First-principles data

triclinic AlScYN3 (#1), neutral antisite scandium on the yttrium sublattice (Sc_Y) (site 2 of 2), 24-atom simulation cell | DFT-r2SCAN | average outward breathing displacement of the defect's nearest neighbours -0.063 Å | largest displacement magnitude among host-lattice atoms 0.079 Å
HfZrO4 (Pmmn) | DFT-PBE (remark: doubtful: it includes the strain energy of another functional's geometry) | heat of formation -3.48 eV/atom
YRu3B2 (P6/mmm) | LAK | N(E) within ~0.4 eV of EF 0.665 states/eV per atom
orthorhombic Fe2SeTe (#59), (100) slab, 7.8 Å slab | DFT (LDA) | net magnetization 0.53 μB/atom
tetragonal MoGeSi (#107), (110) slab, 9.2 Å slab | BLYP | N(E) within ~0.2 eV of EF 0.555 states/eV per atom
L10 MnPt, neutral antisite platinum on the manganese sublattice (Pt_Mn), 32-atom supercell, Pt-rich conditions | MACE-MPA-0 (machine-learned potential) (remark: doubtful: it relaxed to a cell whose proportions differ from the given one's by over 8%) | E_form -0.38 eV
monoclinic SnGe2Si9 (#8) | PET-OMat-S (machine-learned potential) | heat of formation 0.06 eV/atom
M'-TaYO4, neutral antisite yttrium on the tantalum sublattice (Y_Ta), 24-atom simulation cell | DFT-r2SCAN | net spin magnetization integrated over the cell 2 μ_B | max. atomic spin moment ms 0.527 μ_B
tetragonal InYN2 (#129), tin incorporated on the indium sublattice (Sn_In), site fraction 1/8 | DFT-PBE | calculated electronic gap between occupied and empty levels 0.000 eV
monoclinic CoC2N2S2 (#12), neutral antisite carbon on the cobalt sublattice (C_Co), 28-atom simulation cell | r²SCAN+rVV10 (remark: doubtful) | net spin magnetization integrated over the cell 3 μ_B | max. atomic spin moment ms 1.182 μ_B
NbMo (Cmmm) | DFT-PBEsol | N(E) within ~0.2 eV of EF 0.614 states/eV per atom | average electron speed at the Fermi level 7.784 10⁵ m/s
orthorhombic TaTiGe2Si2 (#22), (110) slab, 4.2 Å slab | DFT-PBEsol | surface energy per unit area 1.51 J/m²
ZrTiC2 (R-3m), W substituting for Ti, 14.3% W | WC | N(E) within ~0.4 eV of EF 0.215 states/eV per atom
BN (Fmm2), sheet, 2 layers | rev-vdW-DF2 | mean nearest-neighbour distance 1.451 Å | height difference Δz between the highest and lowest atoms 3.326 Å | average interlayer distance d 3.325 Å
rhombohedral CGe2Si5 (#160), arsenic incorporated on the germanium sublattice (As_Ge) (site 2 of 2), site fraction 1/8 | DFT-PBE | N(E) within ~0.4 eV of EF 0.115 states/eV per atom
InAlTeSe, sheet | DFT (LDA) (remark: doubtful) | electron affinity (EA) 4.26 eV